Simulation summary

## Co/Si-terminated CoSi(100) with one Si atom in the outermost plane replaced by N, N relaxes off the site
r²SCAN+rVV10 on rescaled rev-vdW-DF2 geometries results
remark: the same calculation in rev-vdW-DF2 missed its lab check on pure metals; the slab may have a lower magnetic state; the clean slab may be magnetic
ΔE_sub (N from NH₃(g) − 3/2 H₂(g), Si to Si(s)): 2.98 eV

## dissociation step *CH₂C(C)C(C)CHCHCC → *CH₂C(C)C(C)CHCHC + *C on the (0001) facet of Ru
RPBE//rev-vdW-DF2 results
remark: not checked against measurements
reaction energy at infinite separation of the adsorbed species: -0.59 eV